DFT results

Task: estimate the ωB97M-V//ωB97X-D3(BJ) result for the gas-phase dissociation Hf(NH2)2(NMe2)⁺ → Hf(NH2)2 + NMe2⁺ (rearranged) (remark: not checked against measurements; the spin-orbit correction may lower a closed shell slightly too much).
Answer: fragmentation energy at 0 K 3.89 eV

Task: estimate the ωB97M-V//ωB97X-D3(BJ) result for the gas-phase dissociation Mg(OH)(hfac)⁺ → Mg(OH)⁺ + hfac (hfac: hexafluoroacetylacetonato) (remark: not checked against measurements).
Answer: fragmentation energy at 0 K 2.91 eV

Q: What does ωB97M-V//ωB97X-D3(BJ) give for the gas-phase dissociation NbCl5(NHMe2)⁻ → NbCl5⁻ + HNMe2 (remark: not checked against measurements)?
A: The fragmentation energy at 0 K is 0.94 eV.

Q: What does ωB97M-V//ωB97X-D3(BJ) give for the gas-phase dissociation MgPhCl⁻ → MgCl⁻ + Ph (remark: not checked against measurements)?
A: The fragmentation energy at 0 K is 2.23 eV.

Q: What does ωB97M-V//ωB97X-D3(BJ) give for the gas-phase dissociation Mn(EtCp)(OH)⁺ → Mn(EtCp)⁺ + OH (remark: not checked against measurements)?
A: The fragmentation energy at 0 K is 3.28 eV.